DFT results

1. gas-phase reaction PtI2 → PtI + I: PBE0-D3(BJ) (remark: not checked against measurements; spin-orbit coupling is treated only roughly) enthalpy of bond dissociation at 298 K 245.4 kJ/mol, ΔS_rxn at 298 K and 1 bar 137 J/(mol K)
2. the gas-phase reaction AlF2Cl → AlFCl + F: a collision-limit estimate on ωB97M(2)//PBE0-D3(BJ) (remark: not checked against measurements) upper-limit estimate of log10(k∞ / s⁻¹) at T = 200 °C -52.5, upper-limit estimate of log10(k∞ / s⁻¹) at T = 300 °C -40.3, upper-limit estimate of log10(k∞ / s⁻¹) at T = 400 °C -31.8